{"compound": "wurtzite silicon carbide", "system": "started as wurtzite", "method": "Vashishta (force field)", "ΔE relative to P63mc [meV atom⁻¹]": 9.30}
{"compound": "platinum disulfide", "space_group": "No. 205", "method": "PBE", "remark": "doubtful: it includes the strain energy of another functional's geometry", "ΔE relative to P63mc [meV atom⁻¹]": 258.5}
{"compound": "molybdenum mononitride", "space_group": "No. 186", "system": "started as wurtzite", "method": "PET-OMAD-S (machine-learned potential)", "ΔE relative to P63mc [meV atom⁻¹]": 316.9}
{"compound": "B4 magnesium sulfide", "system": "started as wurtzite", "method": "PBEsol", "ΔE relative to P63mc [meV atom⁻¹]": -7.30}
{"compound": "wurtzite ZnS", "space_group": "P63mc", "system": "started as wurtzite", "method": "PBEsol", "ΔE relative to P63mc [meV atom⁻¹]": 1.44}
{"compound": "delta-WN", "space_group": "P-6m2", "method": "revPBE", "remark": "doubtful: it includes the strain energy of another functional's geometry", "ΔE relative to P63mc [meV atom⁻¹]": 102.5}
{"compound": "wurtzite SnC", "space_group": "P63mc", "system": "started as wurtzite", "method": "PBE", "ΔE relative to P63mc [meV atom⁻¹]": -0.48}
{"compound": "zinc-blende GaN", "space_group": "F-43m", "method": "GFN1-xTB (tight binding)", "ΔE relative to P63mc [meV atom⁻¹]": -219.8}
{"compound": "2H-tin disulfide", "method": "r2SCAN", "remark": "doubtful: it includes the strain energy of another functional's geometry", "ΔE relative to P63mc [meV atom⁻¹]": 0.49}
{"compound": "CsCl-type silver iodide", "method": "r2SCAN", "remark": "doubtful: it includes the strain energy of another functional's geometry", "ΔE relative to P63mc [meV atom⁻¹]": 318.9}